{"formula": "methylated amorphous SiO2 (a model of SiOCH), with 2.8 Si-CH3 and 1.4 OH per nm²", "case": "reaction OH* + imidazole → N2C3H3* + H2O, 1.45 nm² cell, gas at 10 Pa", "xc": "transition-state theory on optB88-vdW//r²SCAN+rVV10", "remark": "r2SCAN+rVV10 missed its lab check on sticking probabilities; one patch of a glass that a learned potential made; the slab may have a lower form", "Arrhenius activation energy of the reaction from the adsorbed state (250 °C) [eV]": 2.36, "log10 of the rate constant of the reaction from the adsorbed state in s⁻¹ (250 °C)": -9.8, "log10 of the reverse rate constant in s⁻¹ (250 °C)": -1.7, "log10 of the reaction probability per collision (250 °C)": -16.7}
{"formula": "bare TiN(100)", "case": "reaction Ru(EtCp)2 → C14H17Ru* + H* (by C-H scission, on the surface's metal atoms; Ru(EtCp)2 = bis(ethylcyclopentadienyl)ruthenium) at a full inhibitor layer of butylamine (bound by BuNH2 → C4H10N* + ½ H2; 5.6 per nm²), 1.78 nm² cell, gas at 10 Pa", "xc": "transition-state theory on rev-vdW-DF2//r²SCAN+rVV10", "remark": "not checked against measurements; a higher saddle may lie on the way; from a constrained structure, not a true saddle; its electronic state is in doubt; other bonds change too; with estimated vibrations", "Arrhenius activation energy of the reaction from the adsorbed state (250 °C) [eV]": 2.78, "log10 of the rate constant of the reaction from the adsorbed state in s⁻¹ (250 °C)": -13.3}
{"formula": "amorphous Al2O3 film surface with an areal OH density of 7.2/nm²", "case": "reaction OH* + nPrCOOH → C4H7O2* + H2O (nPrCOOH = butanoic acid), 1.11 nm² periodic slab, gas held at 10 Pa", "xc": "transition-state theory on HSE06-D3(BJ)//r²SCAN+rVV10", "remark": "r2SCAN+rVV10 missed its lab check on sticking probabilities; one patch of a glass that a learned potential made; the slab has a lower form; with estimated vibrations", "Arrhenius activation energy of the reaction from the adsorbed state (250 °C) [eV]": 0.52, "log10 of the rate constant of the reaction from the adsorbed state in s⁻¹ (250 °C)": 7.8, "log10 of the reverse rate constant in s⁻¹ (250 °C)": 11.8, "log10 of the reaction probability per collision (250 °C)": 0.0}
{"formula": "amorphous TiO2 film surface with an areal OH density of 4.1/nm²", "case": "reaction O-H* + Ru(cymene)(chd) → O-Ru(cymene)(chd·H)* (Ru(cymene)(chd) = (1,3-cyclohexadiene)(p-cymene)ruthenium), 1.46 nm² periodic slab, gas held at 10 Pa", "xc": "transition-state theory on r²SCAN+rVV10", "remark": "this method missed its lab check on sticking probabilities; a lower path may exist; one patch of a glass that a learned potential made", "Arrhenius activation energy of the reaction from the adsorbed state (250 °C) [eV]": 0.32, "log10 of the prefactor of the reaction from the adsorbed state in s⁻¹ (250 °C)": 11.7, "log10 of the rate constant of the reaction from the adsorbed state in s⁻¹ (250 °C)": 8.6, "log10 of the reverse rate constant in s⁻¹ (250 °C)": 5.6, "log10 of the forward rate per site in s⁻¹, ignoring the reverse reaction (250 °C)": 4.1}
{"formula": "bare Ru(0001)", "case": "reaction Ru(EtCp)2 → C14H17Ru* + H* (by C-H scission; Ru(EtCp)2 = bis(ethylcyclopentadienyl)ruthenium) at a full inhibitor layer of C6H6 (bound by C6H6 → C6H6*; 2.5 per nm²), 1.57 nm² cell, gas at 10 Pa", "xc": "transition-state theory on r²SCAN+rVV10", "remark": "not checked against measurements; includes a rearrangement of the surface; the inhibitors move aside, over an unknown barrier; with estimated vibrations", "Arrhenius activation energy of the reaction from the adsorbed state (250 °C) [eV]": 1.40, "log10 of the prefactor of the reaction from the adsorbed state in s⁻¹ (250 °C)": 12.8, "log10 of the rate constant of the reaction from the adsorbed state in s⁻¹ (250 °C)": -0.7, "log10 of the reverse rate constant in s⁻¹ (250 °C)": 6.5, "log10 of the reaction probability per collision (250 °C)": -12.2}
{"formula": "amorphous HfO2 film surface with an areal OH density of 6.7/nm²", "case": "reaction [C2H5O]* + Hf(OtBu)4 → OtBu* + [C2H5O]Hf(OtBu)3 (Hf(OtBu)4 = tetrakis(tert-butoxo)hafnium) at a full inhibitor layer of ethanol (bound by EtOH + OH* → C2H5O* + H2O; 5.9 per nm²), 1.19 nm² periodic slab, gas held at 10 Pa", "xc": "transition-state theory on optB88-vdW//r²SCAN+rVV10", "remark": "not checked against measurements; crowded by its periodic images; from a constrained structure, not a true saddle; one patch of a glass that a learned potential made; the constraint may raise the top; with estimated vibrations", "Arrhenius activation energy of the reaction from the adsorbed state (250 °C) [eV]": 2.91, "log10 of the rate constant of the reaction from the adsorbed state in s⁻¹ (250 °C)": -19.3}
{"formula": "bare WC(0001), ending in W", "case": "reaction H2 → H* + H*, 0.88 nm² cell, gas at 10 Pa", "xc": "transition-state theory on r²SCAN+rVV10", "remark": "this method missed its lab check on barriers", "Arrhenius activation energy of the reaction from the adsorbed state (250 °C) [eV]": 0.11, "log10 of the prefactor of the reaction from the adsorbed state in s⁻¹ (250 °C)": 12.6, "log10 of the rate constant of the reaction from the adsorbed state in s⁻¹ (250 °C)": 11.6, "log10 of the reverse rate constant in s⁻¹ (250 °C)": -4.1, "log10 of the reaction probability per collision (250 °C)": 0.0}
{"formula": "bare platinum(111)", "case": "reaction [C6H7N]* + Ru(tmm)(CO)3 → [C6H7N]Ru(tmm)(CO)2* + CO (Ru(tmm)(CO)3 = tricarbonyl(trimethylenemethane)ruthenium) at a full inhibitor layer of aniline (bound by aniline → aniline*; 1.8 per nm²), 1.67 nm² periodic slab, gas held at 10 Pa", "xc": "transition-state theory on rev-vdW-DF2//r²SCAN+rVV10", "remark": "not checked against measurements; a spectator ligand has slipped on or left its metal; an unconfirmed saddle; with estimated vibrations", "Arrhenius activation energy of the reaction from the adsorbed state (250 °C) [eV]": 0.57, "log10 of the rate constant of the reaction from the adsorbed state in s⁻¹ (250 °C)": 7.7, "log10 of the reverse rate constant in s⁻¹ (250 °C)": -1.4, "log10 of the forward rate per site in s⁻¹, ignoring the reverse reaction (250 °C)": -1.3}
{"formula": "amorphous MoO3 with 4.1 OH/nm² (model of the native oxide on Mo)", "case": "reaction [C4H9O3P]H* + HfCl4 → [C4H9O3P]HfCl3* + HCl at a full inhibitor layer of butylphosphonic acid (bound by BuPO3H2 + OH* → PC4H10O3* + H2O; 3.4 per nm²), 1.46 nm² periodic slab, gas held at 10 Pa", "xc": "transition-state theory on optB88-vdW//r²SCAN+rVV10", "remark": "not checked against measurements; a structure isn't fully relaxed; from a constrained structure, not a true saddle; one patch of a glass that a learned potential made; with estimated vibrations", "Arrhenius activation energy of the reaction from the adsorbed state (250 °C) [eV]": 0.26, "log10 of the rate constant of the reaction from the adsorbed state in s⁻¹ (250 °C)": 10.6}
{"formula": "bare tungsten(110)", "case": "reaction Mo(NMe2)4 → Mo(NMe2)3* + NMe2* (Mo(NMe2)4 = tetrakis(dimethylamido)molybdenum) at a full inhibitor layer of (dimethylamino)trimethylsilane (bound by SiMe3(NMe2) → SiC5H14N* + ½ H2; 2.0 per nm²), less one molecule per cell,, 1.48 nm² periodic slab, gas held at 10 Pa", "xc": "transition-state theory on r²SCAN+rVV10", "remark": "not checked against measurements; with estimated vibrations", "Arrhenius activation energy of the reaction from the adsorbed state (250 °C) [eV]": 0.58, "log10 of the prefactor of the reaction from the adsorbed state in s⁻¹ (250 °C)": 13.1, "log10 of the rate constant of the reaction from the adsorbed state in s⁻¹ (250 °C)": 7.5, "log10 of the reverse rate constant in s⁻¹ (250 °C)": 8.1, "log10 of the forward rate per site in s⁻¹, ignoring the reverse reaction (250 °C)": 4.1}
{"formula": "bare molybdenum(110)", "case": "reaction MoCl5 → MoCl4* + Cl* at a full inhibitor layer of imidazole (bound by imidazole → C3H3N2* + ½ H2; 5.9 per nm²), 1.54 nm² periodic slab, gas held at 10 Pa", "xc": "transition-state theory on rev-vdW-DF2//r²SCAN+rVV10", "remark": "not checked against measurements; each molecule is taken to wait as the bound ion; the adsorbed precursor is ionized, so this holds only at about one per cell; with estimated vibrations", "Arrhenius activation energy of the reaction from the adsorbed state (400 °C) [eV]": 1.78, "log10 of the rate constant of the reaction from the adsorbed state in s⁻¹ (400 °C)": -1.3, "log10 of the forward rate per site in s⁻¹, ignoring the reverse reaction (400 °C)": -1.3}
{"formula": "hydroxylated m-ZrO2(-111) with 4.5 × 10¹⁴ bridging OH/cm²", "case": "reaction O-H* + Hf(NMe2)4 → O-Hf(NMe2)3* + HNMe2 (Hf(NMe2)4 = tetrakis(dimethylamido)hafnium) at a full inhibitor layer of ethanol (bound by EtOH + OH* → C2H5O* + H2O; 4.5 per nm²), less one molecule per cell,, 1.33 nm² periodic slab, gas held at 10 Pa", "xc": "transition-state theory on optB88-vdW//r²SCAN+rVV10", "remark": "not checked against measurements; with estimated vibrations", "Arrhenius activation energy of the reaction from the adsorbed state (250 °C) [eV]": 0.16, "log10 of the rate constant of the reaction from the adsorbed state in s⁻¹ (250 °C)": 11.5, "log10 of the reverse rate constant in s⁻¹ (250 °C)": 6.8, "log10 of the reaction probability per collision (250 °C)": -0.1}
{"formula": "amorphous Si3N4, surface groups: 4.3 NH2/nm² + 4.3 NH/nm²", "case": "reaction N-H* + MoO2Br2 → N-MoO2Br* + HBr at a full inhibitor layer of acetylacetone (enol) (bound by Hacac + NH2* → C5H7O2* + NH3; 3.4 per nm²), 1.16 nm² periodic slab, gas held at 10 Pa", "xc": "transition-state theory on HSE06-D3(BJ)//r²SCAN+rVV10", "remark": "not checked against measurements; a higher saddle may lie on the way; an unconfirmed saddle; its edge-sharing tetrahedra may be unusually reactive; one patch of a glass that a learned potential made; the slab has a lower form; with estimated vibrations", "Arrhenius activation energy of the reaction from the adsorbed state (400 °C) [eV]": 2.38, "log10 of the rate constant of the reaction from the adsorbed state in s⁻¹ (400 °C)": -4.6, "log10 of the reaction probability per collision (400 °C)": -14.4}
{"formula": "Si0.5Ge0.5(100)-(2×1), with one Cl on each dimer atom", "case": "reaction Cl* + SiHCl3 → H* + SiCl4, 1.22 nm² cell, gas at 10 Pa", "xc": "transition-state theory on ωB97M-V//r²SCAN+rVV10", "remark": "r2SCAN+rVV10 missed its lab check on sticking probabilities; one random arrangement of the alloy", "Arrhenius activation energy of the reaction from the adsorbed state (250 °C) [eV]": 1.89, "log10 of the rate constant of the reaction from the adsorbed state in s⁻¹ (250 °C)": -6.6, "log10 of the reverse rate constant in s⁻¹ (250 °C)": -9.2, "log10 of the reaction probability per collision (250 °C)": -20.5}
{"formula": "bare cobalt(0001)", "case": "reaction [C4H9S]* + MoO2Cl2 → Cl* + [C4H9S]MoO2Cl at a full inhibitor layer of butanethiol (bound by BuSH → C4H9S* + ½ H2; 6.1 per nm²), 1.47 nm² periodic slab, gas held at 10 Pa", "xc": "transition-state theory on optB88-vdW//r²SCAN+rVV10", "remark": "not checked against measurements; from a constrained structure, not a true saddle; the top may be a constrained point on the way into the layer; with estimated vibrations", "Arrhenius activation energy of the reaction from the adsorbed state (400 °C) [eV]": 2.75, "log10 of the rate constant of the reaction from the adsorbed state in s⁻¹ (400 °C)": -8.5, "log10 of the reverse rate constant in s⁻¹ (400 °C)": 3.7, "log10 of the reaction probability per collision (400 °C)": -21.7}
{"formula": "bare copper(111)", "case": "reaction [C8H17S]* + Ru(EtCp)2 → EtCp* + [C8H17S]Ru(EtCp) (Ru(EtCp)2 = bis(ethylcyclopentadienyl)ruthenium) at a full inhibitor layer of 1-octanethiol (bound by OctSH → C8H17S* + ½ H2; 6.1 per nm²), 1.48 nm² periodic slab, gas held at 10 Pa", "xc": "transition-state theory on optB88-vdW//r²SCAN+rVV10", "remark": "not checked against measurements; an inhibitor lifts off the surface, over an unknown barrier; from a constrained structure, not a true saddle; with estimated vibrations", "Arrhenius activation energy of the reaction from the adsorbed state (250 °C) [eV]": 8.70, "log10 of the rate constant of the reaction from the adsorbed state in s⁻¹ (250 °C)": -69.9, "log10 of the reaction probability per collision (250 °C)": -82.9}